compound & case & theory & remark & E_seg at the most favorable segregation site, relative to a substitutional site in bulk Mo (negative if bound) [eV] \\
\hline
Fe segregant at the Σ3 (111)[1-10] STGB in bcc Mo & Γ = 1/0.69 atoms/nm² & DFT-PBEsol & the same calculation in r2SCAN missed its lab check & -1.22 \\